DFT results

* amorphous germanium-tellurium-selenium (40 at.% Ge, 33 at.% Te and 27 at.% Se): r²SCAN with HSE06's shift (remark: a learned potential made the glass) real part of the refractive index at 1550 nm 3.722
* amorphous Ge13Se56S31: r²SCAN with HSE06's shift (remark: a learned potential made the glass) real part of the refractive index at 1550 nm 2.344
* amorphous germanium-silicon-tellurium-sulfur (31 at.% Ge, 19 at.% Si, 19 at.% Te and 31 at.% S): r²SCAN with HSE06's shift (remark: a learned potential made the glass) real part of the refractive index at 1550 nm 3.073
* amorphous GeSi₂Te₄S₃: r²SCAN with HSE06's shift (remark: a learned potential made the glass) real part of the refractive index at 1550 nm 2.904
* amorphous antimony-tellurium-selenium (41 at.% Sb, 9 at.% Te and 50 at.% Se): r²SCAN with HSE06's shift (remark: a learned potential made the glass) real part of the refractive index at 1550 nm 3.628
* amorphous germanium-antimony-selenium (7 at.% Ge, 31 at.% Sb and 62 at.% Se): r²SCAN with HSE06's shift (remark: a learned potential made the glass) real part of the refractive index at 1550 nm 3.116
* amorphous germanium-arsenic-tellurium-selenium (5 at.% Ge, 45 at.% As, 30 at.% Te and 20 at.% Se): r²SCAN with HSE06's shift (remark: a learned potential made the glass) real part of the refractive index at 1550 nm 3.572
* amorphous As27Sb20Se53: r²SCAN with HSE06's shift (remark: a learned potential made the glass) real part of the refractive index at 1550 nm 3.202
* amorphous germanium-arsenic-tellurium (11 at.% Ge, 50 at.% As and 39 at.% Te): r²SCAN with HSE06's shift (remark: a learned potential made the glass) real part of the refractive index at 1550 nm 4.196
* amorphous antimony-tellurium-sulfur (8 at.% Sb, 64 at.% Te and 28 at.% S): r²SCAN with HSE06's shift (remark: a learned potential made the glass) real part of the refractive index at 1550 nm 4.120
* amorphous phosphorus-selenium-sulfur (15 at.% P, 55 at.% Se and 30 at.% S): r²SCAN with HSE06's shift (remark: a learned potential made the glass) real part of the refractive index at 1550 nm 2.410
* amorphous germanium-tellurium-selenium (26 at.% Ge, 22 at.% Te and 52 at.% Se): r²SCAN with HSE06's shift (remark: a learned potential made the glass) real part of the refractive index at 1550 nm 2.714
* amorphous arsenic-tellurium-selenium (33 at.% As, 39 at.% Te and 28 at.% Se): r²SCAN with HSE06's shift (remark: a learned potential made the glass) real part of the refractive index at 1550 nm 3.834
* amorphous germanium-tellurium-selenium (20 at.% Ge, 32 at.% Te and 48 at.% Se): r²SCAN with HSE06's shift (remark: a learned potential made the glass) real part of the refractive index at 1550 nm 3.007
* amorphous germanium-antimony-tellurium-sulfur (20 at.% Ge, 7 at.% Sb, 23 at.% Te and 50 at.% S): r²SCAN with HSE06's shift (remark: a learned potential made the glass) real part of the refractive index at 1550 nm 2.610
* amorphous germanium-silicon-selenium (37 at.% Ge, 5 at.% Si and 58 at.% Se): r²SCAN with HSE06's shift (remark: a learned potential made the glass) real part of the refractive index at 1550 nm 2.889
* amorphous germanium-phosphorus-tellurium-selenium (30 at.% Ge, 10 at.% P, 18 at.% Te and 42 at.% Se): r²SCAN with HSE06's shift (remark: a learned potential made the glass) real part of the refractive index at 1550 nm 3.229
* amorphous Sb25Ge21Se54: r²SCAN with HSE06's shift (remark: a learned potential made the glass) real part of the refractive index at 1550 nm 3.326
* amorphous germanium-arsenic-selenium-sulfur (37 at.% Ge, 22 at.% As, 30 at.% Se and 11 at.% S): r²SCAN with HSE06's shift (remark: a learned potential made the glass) real part of the refractive index at 1550 nm 3.207
* amorphous tin-germanium-antimony-sulfur (6 at.% Sn, 44 at.% Ge, 20 at.% Sb and 30 at.% S): r²SCAN with HSE06's shift (remark: a learned potential made the glass) real part of the refractive index at 1550 nm 4.319
* amorphous arsenic-antimony-tellurium (50 at.% As, 7 at.% Sb and 43 at.% Te): r²SCAN with HSE06's shift (remark: a learned potential made the glass) real part of the refractive index at 1550 nm 4.596
* amorphous tin-germanium-antimony-sulfur (6 at.% Sn, 50 at.% Ge, 13 at.% Sb and 31 at.% S): r²SCAN with HSE06's shift (remark: a learned potential made the glass) real part of the refractive index at 1550 nm 4.431
* amorphous As16Te50S34: r²SCAN with HSE06's shift (remark: a learned potential made the glass) real part of the refractive index at 1550 nm 4.043
* amorphous germanium-sulfur (18 at.% Ge and 82 at.% S): r²SCAN with HSE06's shift (remark: a learned potential made the glass) real part of the refractive index at 1550 nm 2.055